Simulation summary

amorphous InZnO_x (In/Zn = 5/1), O atom (bonded to 3 In and 1 Zn; 3.17 Å from the defect) at interstitial H (charge -1; as H on metal; nearest metals In at 1.9 Å, In at 1.9 Å, In at 3.2 Å, In at 3.2 Å and In at 3.5 Å)
functional: LAK on r2SCAN geometries
remark: such values missed their lab check; a learned potential made the glass; usually not the lowest form at this charge; includes a lasting rearrangement of the glass
nuclear quadrupole coupling constant C_Q of ¹⁷O: -1.57 MHz

SiO2 (silicon dioxide), O knock-on, alpha-quartz phase, 2 bonds to silicon, simulation cell of 180 atoms at 0 K, initial velocity roughly 3° from straight at a bond partner, 3° from head-on to a bonded neighbour and 71° from c, Si atom 1.6 Å forward along the launch line and 0.1 Å off it, one run with recoil energy 51.4 eV
functional: r2SCAN molecular dynamics
remark: the pseudopotentials are a few % off in the closest collision
excess potential energy over the defect-free crystal at t = 2.72 fs: 24.12 eV
excess potential energy over the defect-free crystal at t = 3.69 fs: 34.86 eV
excess potential energy over the defect-free crystal at t = 5.55 fs: 11.79 eV
excess potential energy over the defect-free crystal at t = 8.31 fs: 6.71 eV
excess potential energy over the defect-free crystal at t = 12.57 fs: 9.60 eV
excess potential energy over the defect-free crystal at t = 18.77 fs: 19.45 eV

zinc-blende gallium(III) phosphide, vacancy–Cd defect pair (V_P–Cd_Ga), charge +2, atom: P with 3 Ga at 2.32 to 2.36 Å and 1 Cd at 2.45 Å, 2.4 Å from the defect
functional: r2SCAN ΔSCF
remark: such values missed their lab check, which had only other elements; one k-point can split like atoms by about 0.3 eV
ΔEB(P 2p) relative to the perfect crystal: 0.16 eV
initial-state contribution to the P 2p core-level shift relative to the perfect crystal: 0.17 eV
screening contribution to the P 2p binding-energy shift with respect to the pristine crystal: -0.01 eV

hydroxylated (-111) facet of m-HfO2 bearing 2.3 terminal and 2.3 bridging OH groups plus 2.3 adsorbed H2O per nm², surface Hf atom (bonded to 6 O, and to F of the adsorbate; 2.4 Å below the adsorbate-free surface's top heavy atom) beside reacted HF (split into F (on Hf) and H (on O)), surface concentration Γ = 0.76 nm⁻²
functional: PBEsol ΔSCF on r2SCAN+rVV10 geometries
remark: its lab check passed, but had no case like this; other products may be lower; less sure for a transition metal in a compound
binding energy offset of the hafnium 4f7/2 photoemission peak from the substrate's own peak: 0.20 eV

the reaction cyclo[CH2CH2CH2CH2CH2]* → cyclo[CH2CH2CH2CH2CH]* + H* on Al/Ru-terminated RuAl(110)
functional: optB88-vdW//rev-vdW-DF2
remark: not checked against measurements
ΔrE for separately adsorbed species: 0.03 eV

initially bare α-Al2O3(1-102), after replacing 6.6 O per nm² by 2 Cl each, reaction O(surface) + Cl2(g) → 2 Cl(surface) + 1/2 O2(g), 1.22 nm² cell
functional: rev-vdW-DF2//r2SCAN+rVV10
remark: not checked against measurements; a rebuilt layer, which a real surface needn't reach
average ΔE of reaction over the coverage range from zero to the present coverage: 0.12 eV

MoN (molybdenum mononitride) (space group Pnma, No. 62), Mo-site In (In_Mo)
functional: r2SCAN meta-GGA
In Bader charge: 1.61 e
In magnetic moment: 0 μB
relaxation volume: 5.0 Å³
d_min(In-N): 2.21 angstrom
d_min(In-Mo): 2.82 angstrom

interstitial O in the Ru(0001) subsurface, weakest-bound O at 10.5 atoms/nm² (6/cell), most stable subsurface site at depth ≤ 2.15 Å, others still adsorbed
functional: rev-vdW-DF2
O vibrational frequency (lowest of three modes, frozen lattice): 534 cm-1
intermediate frequency among the three frozen-host vibrational modes of the oxygen atom: 551 cm-1
O vibrational frequency (highest of three modes, frozen lattice): 688 cm-1

PbZr0.5Ti0.5O3(001) thin-film capacitor (polar tetragonal P4mm phase) with TiN(001) electrodes at zero bias (short circuit), 16 cation planes thick, ending in (Zr,Ti)O2 below and PbO above, ordered alloy, rock-salt TiN strained to fit the film, abrupt single-domain model, polarized away from the top interface, at the interface that the polarization points away from
functional: r2SCAN+rVV10
remark: not checked against measurements; the electrode is strained by up to 5.5%
distance along the interface normal from the film's last cations to the 1st electrode layer: 2.82 angstrom
intralayer buckling of the electrode's 1st layer: 0.78 angstrom
QTAIM charge per unit area on the closer half of the electrode: 2.85 e/nm²
average Bader charge per O atom in the film's outermost O layer: -1.22 e
furthest extent of the film's oxygen beyond its last cation layer towards the electrode: 0.59 angstrom

gaseous BBr3(NHMe2), name: tribromo(dimethylamine)boron
functional: binary-encounter-Bethe (BEB) theory on Hartree-Fock orbitals with an ωB97M-V threshold
remark: not checked against measurements
electron-impact TICS at 10 eV: 0.114 Å²
electron-impact TICS at 12 eV: 1.32 Å²
electron-impact TICS at 15 eV: 4.20 Å²
electron-impact TICS at 20 eV: 9.07 Å²
electron-impact TICS at 30 eV: 15.6 Å²
electron-impact TICS at 50 eV: 20.6 Å²

amorphous GaZnO_x (Ga/Zn = 1/1), Zn atom (bonded to 4 O; 3.22 Å from the defect) at an O vacancy (charge 0; the missing O was bonded to 3 Ga; nearest metals Ga at 1.5 Å, Ga at 1.9 Å, Ga at 2.1 Å, Zn at 3.2 Å and Zn at 3.6 Å)
functional: LAK on r2SCAN geometries
remark: such values missed their lab check; a learned potential made the glass; includes a lasting rearrangement of the glass; the sign means little, as η is near 1
zinc-67 quadrupolar coupling C_Q: 26.4 MHz

the reaction O2* → 2 O* on Si-terminated Mo3Si(110) precovered with 17.0 O per nm², 1.35 nm² cell
functional: harmonic transition-state theory on RPBE//rev-vdW-DF2
remark: the layer has a lower arrangement that the search missed; the surface itself rearranges; counts from the reactant's rearranged layer; the search may have missed a lower arrangement of the layer; may include a further rebuilding of the surface; any barrier to entering the layer is left out
log10(sr) at 300 °C, with sr the reactive sticking coefficient without blocking by the layer: 0.0